Simulation summary

formula	system	functional	remark	isotropic hyperfine coupling constant of ⁵⁹Co [MHz]	b(⁵⁹Co) (defined by A∥ = a + 2b) [MHz]
Si	Al_Si–Co_i center, charge 0, spin 1, about C3v symmetry, nucleus: Co with 1 Al at 2.42 Å and 9 Si at 2.47 to 2.77 Å, part of the defect and with the most spin	r²SCAN on HSE06 geometries	transition-metal guests' couplings missed their lab check; the orbital term is left out, and may be large; in a test radical the isotropic part was over 25% off the all-electron value	-95.6	6.24